DFT results

compound	symmetry	method	states at the Fermi level [per eV per atom]
P2SZr6	C2/m	r2SCAN	0.71